- CaPdAu6 (space group #139): PET-MAD-S 1.6 (machine-learned potential) E_f -0.32 eV per atom